Calculated properties

## monoclinic HfS5SeSn2 [Cm], 2D sheet, 2 layers
DFT (LDA) results
electron affinity: 5.87 eV

## HfSSe [P-3m1], sheet, 1 layer
HSE03 results
remark: doubtful
electron affinity: 4.85 eV